Computed values

r2SCAN meta-GGA gives an O atom (bonded to 2 In and 1 Ga; 3.32 Å from the defect) at interstitial H (charge +1; as a hydroxyl; nearest metals In at 2.4 Å, In at 2.6 Å, Ga at 2.9 Å, In at 3.0 Å and Ga at 3.1 Å) in amorphous InGaZnO4 (remark: not checked against measurements; a learned potential made the glass; without the cell's charged background, about 0.2 eV higher per unit of positive charge; with the core hole its sign may differ) an initial-state O 1s binding-energy shift (relative to its element's mean in the defect-free film) of -0.29 eV and an initial-state O 1s binding-energy shift (relative to the same atom without the defect) of 0.04 eV.